DFT results

PBEsol gives BiSb (space group P2/c) a cell length a of 4.550 Å, a lattice constant b of 8.869 Å, a c lattice constant of 7.675 Å, a mass density of 8.486 g cm⁻³, a mean nearest-neighbour distance of 2.966 Å and a β (conventional cell) of 123.3 °. Measurements on BiSb (R-3m) find a density of 8.392 g/cm³ (284.15 K, specific gravity of Bi-Sb alloy).
PBEsol gives P substituting for Te in Te2S (space group C2) (1 in 16) a cell length a of 7.000 Å, a lattice constant b of 4.195 Å, a c lattice constant of 5.417 Å, an average distance from the dopant site to its nearest neighbor of 2.119 Å and a change in average atomic volume of -2.994 %.